Simulation summary

[r2SCAN+rVV10] hydrogen-terminated Si(001)-2×1 surface, in-plane strain −1.5% (positive = tensile), neutral Pb atom on Si's site, 2.29 nm² slab cell: average Pb–host bond length for Pb in the sixth atomic layer = 2.56 Å, mean Pb–host bond length in the ninth atomic layer = 2.56 Å